DFT results

Q: What does band alignment in G0W0 (on r²SCAN's bands) give for the TlGaF₆ (0001) surface (R3̄, rhombohedral)?
A: The G0W0 ionization potential is 12.17 eV and the electron affinity χ at the G_0W_0 level is 6.01 eV.

Task: estimate the band alignment in G0W0 (on r²SCAN's bands) result for a (001)-oriented surface of niobium dioxide bromide (NbO₂Br) (P2₁/m, monoclinic).
Answer: G0W0 ionization potential 8.59 eV and electron affinity χ at the G_0W_0 level 5.18 eV

Q: What does band alignment in G0W0 (on r²SCAN's bands) give for the Pb(AsF₆)F₃ (001) surface (P1̄, triclinic)?
A: The G0W0 ionization potential is 13.29 eV and the E_vac − E_CBM (G0W0, most stable face) is 8.57 eV.

Q: What does band alignment in G0W0 (on r²SCAN's bands) give for the sulvanite-type copper tantalum telluride (110) surface?
A: The G0W0 ionization potential is 5.02 eV and the electron affinity χ at the G_0W_0 level is 3.29 eV.

Task: estimate the band alignment in G0W0 (on r²SCAN's bands) result for the Tl(AsF₆)F₂ (001) surface (P1, triclinic).
Answer: G0W0 ionization potential 13.37 eV and E_vac − E_CBM (G0W0, most stable face) 7.67 eV

Task: estimate the band alignment in G0W0 (on r²SCAN's bands) result for the BaBi₂O₆ (0001) surface (P3̄1m, trigonal).
Answer: G0W0 ionization potential 6.22 eV and E_vac − E_CBM (G0W0, most stable face) 3.27 eV

Q: What does band alignment in G0W0 (on r²SCAN's bands) give for the alpha-hafnium nitride bromide (001) surface?
A: The G0W0 ionization potential is 7.18 eV and the E_vac − E_CBM (G0W0, most stable face) is 3.66 eV.

Task: estimate the band alignment in G0W0 (on r²SCAN's bands) result for the B3 beryllium telluride (110) surface.
Answer: G0W0 ionization potential 6.41 eV and E_vac − E_CBM (G0W0, most stable face) 3.18 eV

Task: estimate the band alignment in G0W0 (on r²SCAN's bands) result for the TlZnGaS₄ (100) surface (I4̄, tetragonal).
Answer: G0W0 ionization potential 7.61 eV and electron affinity χ at the G_0W_0 level 5.30 eV

Task: estimate the band alignment in G0W0 (on r²SCAN's bands) result for the (112) surface of LiTlF4 (I41/a).
Answer: G0W0 ionization potential 11.40 eV and E_vac − E_CBM (G0W0, most stable face) 5.38 eV

Q: What does band alignment in G0W0 (on r²SCAN's bands) give for the ZnInAlSe₄ (102) surface (I4̄, tetragonal)?
A: The G0W0 ionization potential is 7.48 eV and the electron affinity χ at the G_0W_0 level is 4.56 eV.

Task: estimate the band alignment in G0W0 (on r²SCAN's bands) result for the Li₂SnPoO₆ (010) surface (Pnn2, orthorhombic).
Answer: G0W0 ionization potential 9.40 eV and E_vac − E_CBM (G0W0, most stable face) 6.18 eV

Q: What does band alignment in G0W0 (on r²SCAN's bands) give for the PdS₆Br₂ (100) surface (P2₁/c, monoclinic)?
A: The G0W0 ionization potential is 7.57 eV and the electron affinity χ at the G_0W_0 level is 4.49 eV.

Q: What does band alignment in G0W0 (on r²SCAN's bands) give for a (001)-oriented surface of vanadyl phosphate (VO(PO₄)) (P4/n, tetragonal)?
A: The G0W0 ionization potential is 9.96 eV and the E_vac − E_CBM (G0W0, most stable face) is 5.96 eV.

Q: What does band alignment in G0W0 (on r²SCAN's bands) give for the NeArAs₄O₆ (010) surface (Cm, monoclinic)?
A: The G0W0 ionization potential is 7.64 eV and the electron affinity χ at the G_0W_0 level is 1.05 eV.

Task: estimate the band alignment in G0W0 (on r²SCAN's bands) result for the epsilon-molybdenum trioxide (001) surface.
Answer: G0W0 ionization potential 9.55 eV and E_vac − E_CBM (G0W0, most stable face) 5.93 eV
When MoO3 (Pnma) is measured, the ionisation energy is 9.5 eV and the electron affinity is 6.4 eV.

Task: estimate the band alignment in G0W0 (on r²SCAN's bands) result for the LiGeBO₄ (100) surface (I4̄, tetragonal).
Answer: G0W0 ionization potential 11.26 eV and E_vac − E_CBM (G0W0, most stable face) 3.02 eV

Task: estimate the band alignment in G0W0 (on r²SCAN's bands) result for the calcite-type indium borate (101̄4) surface (R3̄c, rhombohedral).
Answer: G0W0 ionization potential 9.18 eV and E_vac − E_CBM (G0W0, most stable face) 3.53 eV

Task: estimate the band alignment in G0W0 (on r²SCAN's bands) result for the CaHgO₂ (011̄2) surface (R3̄m, rhombohedral).
Answer: G0W0 ionization potential 6.76 eV and E_vac − E_CBM (G0W0, most stable face) 2.37 eV

Q: What does band alignment in G0W0 (on r²SCAN's bands) give for the (110) surface of Cs2AgInCl6 double perovskite (Fm-3m)?
A: The G0W0 ionization potential is 7.82 eV and the E_vac − E_CBM (G0W0, most stable face) is 4.82 eV.

Q: What does band alignment in G0W0 (on r²SCAN's bands) give for the (001) surface of NbO2Cl (P21/m)?
A: The G0W0 ionization potential is 9.32 eV and the E_vac − E_CBM (G0W0, most stable face) is 4.92 eV.

Q: What does band alignment in G0W0 (on r²SCAN's bands) give for the (010) surface of ReO3Br (Pmn21)?
A: The G0W0 ionization potential is 8.86 eV and the E_vac − E_CBM (G0W0, most stable face) is 5.77 eV.

Task: estimate the band alignment in G0W0 (on r²SCAN's bands) result for the InSnF₃ (110) surface (P2₁2₁2₁, orthorhombic) (against: Si).
Answer: G0W0 ionization potential 6.79 eV, electron affinity χ at the G_0W_0 level 3.04 eV, G0W0 conduction band offset at the most stable surface relative to silicon 1.58 eV, G0W0 valence band offset E_v(Si) − E_v(material) for the most stable surface 0.85 eV and lower of the G0W0 electron and hole injection barriers from silicon 0.85 eV

Q: What does band alignment in G0W0 (on r²SCAN's bands) give for the Li₂BaGeS₄ (100) surface (I4̄2m, tetragonal)?
A: The G0W0 ionization potential is 7.75 eV and the E_vac − E_CBM (G0W0, most stable face) is 3.71 eV.

Task: estimate the band alignment in G0W0 (on r²SCAN's bands) result for the (0001) surface of Li2PbCl6 (R-3).
Answer: G0W0 ionization potential 9.78 eV and E_vac − E_CBM (G0W0, most stable face) 5.81 eV

Q: What does band alignment in G0W0 (on r²SCAN's bands) give for the (010) surface of ZnTiN2 (Pmc21)?
A: The G0W0 ionization potential is 6.64 eV and the E_vac − E_CBM (G0W0, most stable face) is 3.17 eV.

Task: estimate the band alignment in G0W0 (on r²SCAN's bands) result for the AuOF (100) surface (C2/c, monoclinic).
Answer: G0W0 ionization potential 9.60 eV and electron affinity χ at the G_0W_0 level 6.84 eV

Task: estimate the band alignment in G0W0 (on r²SCAN's bands) result for the NbReO₆ (201) surface (P4, tetragonal).
Answer: G0W0 ionization potential 9.92 eV and E_vac − E_CBM (G0W0, most stable face) 7.78 eV

Q: What does band alignment in G0W0 (on r²SCAN's bands) give for the PbZn₄Sn₃O₁₂ (112̄0) surface (R3, rhombohedral)?
A: The G0W0 ionization potential is 8.95 eV and the E_vac − E_CBM (G0W0, most stable face) is 6.23 eV.

Task: estimate the band alignment in G0W0 (on r²SCAN's bands) result for the Tl₅TeI₃ (011) surface (P1, triclinic).
Answer: G0W0 ionization potential 5.84 eV and E_vac − E_CBM (G0W0, most stable face) 3.54 eV

Task: estimate the band alignment in G0W0 (on r²SCAN's bands) result for the PbInF₇ (001) surface (P2₁, monoclinic).
Answer: G0W0 ionization potential 13.47 eV and E_vac − E_CBM (G0W0, most stable face) 7.87 eV

Task: estimate the band alignment in G0W0 (on r²SCAN's bands) result for the NaTe₂O₄Cl (110) surface (P4/mmm, tetragonal).
Answer: G0W0 ionization potential 8.23 eV and E_vac − E_CBM (G0W0, most stable face) 6.69 eV